DFT results

Within GGA-PBEsol, Sn4LiPt3Sr2 (P-4m2, No. 115) (using the Sr2Pt3CuSn4 cell parameters) (remark: doubtful) is found to have a mean density of states in a window of roughly ±0.2 eV centred on EF of 0.449 states/eV per atom. Within r²SCAN, Al2AuPd (P-3m1, No. 164) is found to have a V/N of 17.4 Å³/atom. K3TaSeTe3 (R3m) (-1% uniaxial strain along [0001]) was studied in r²SCAN, where its V/N equals 38.0 Å³/atom. Within r²SCAN, Al4Cu3Ni (Cmmm, No. 65) is found to have a ΔHf of -0.34 eV per atom. Pb3BeS4 (P-43m, No. 215) (using the BeCd3S4 cell parameters) was studied in HSE, where its calculated band gap Eg equals 0.00 eV. Within r²SCAN, TaV2Ni6Cd3 (Cmmm) is found to have a V/N of 13.6 Å³/atom. Within DFT-LDA, MoP2 (C2/m, No. 12) is found to have a mean density of states in a window of roughly ±0.2 eV centred on EF of 0.218 states/eV per atom. C7H4Br2S (P2_1/m, No. 11) was studied in r2SCAN+D3(BJ), where its avg. 1NN shell distance (S site) equals 1.668 Å.